As measured, H2NiO2 (P-3m1) has an optical gap of 3.7 eV (approximate, p-type, discharged electrode material, optical absorption). According to HSE, N_O in β-H2NiO2 (16.7% N doping, +0.75% biaxial strain in the (0001) plane) (remark: doubtful) has a calculated maximum gap around the Fermi energy of 3.049 eV.